cesium iodide (CsI) in P6_3/mmc was studied in r2SCAN, where its magnetization M equals 0.00 μ_B/atom.
LaYCrN4 in P2_1 was studied in r2SCAN+rVV10, where its magnetization M equals 0.00 μ_B/atom.
TcO(SO4)·H2O in C2/m was studied in r2SCAN, where its magnetization M equals 0.30 μ_B/atom.
Within r2SCAN, CoPdH2 in R-3m is found to have a magnetization M of 0.00 μ_B/atom.
antiperovskite Ca3GeN was studied in r2SCAN+rVV10, where its magnetization M equals 0.11 μ_B/atom.
Ba2Fe4Cr2O11 in R32 was studied in r2SCAN+U, where its magnetization M equals 0.00 μ_B/atom.
Within r2SCAN+rVV10, K2GaCl5 in C2/c is found to have a magnetization M of 0.00 μ_B/atom.
K3Mn2P2F in P4/nmm was studied in r2SCAN, where its magnetization M equals 0.00 μ_B/atom.
Within r2SCAN+U+rVV10, MnTcO3 in P-1 is found to have a magnetization M of 0.00 μ_B/atom.
Within r2SCAN+rVV10, CsLiPt in P6_3/mmc is found to have a magnetization M of 0.00 μ_B/atom.
Within PBE, MgCrF6 in R-3 is found to have a magnetization M of 0.25 μ_B/atom.
TiP2S6 in R3 was studied in r2SCAN, where its magnetization M equals 0.00 μ_B/atom.